DFT results

| crystal | case | functional | remark | net Mo GPC at 100 °C [atoms/nm²] |
|---|---|---|---|---|
| thermal ALD of Mo on Mo(321) from Mo((CH3)3CN)2(N(CH3)2)2, then NH3 | doses: 10 Pa for 2 s then 100 Pa for 10 s, with 5 s purges | a mean-field microkinetic model on RPBE//rev-vdW-DF2 (worse than guessing on published processes) | this model missed its lab check; every site acts as a step edge in the model; the model has no sink for the precursor's carbon, so any that stays limits growth; saturation is unsure, as dense layers rebuild the surface; no growth of Mo, with solid Mo2C favoured; that may be false, as this functional puts deposition too far uphill | 0.00 |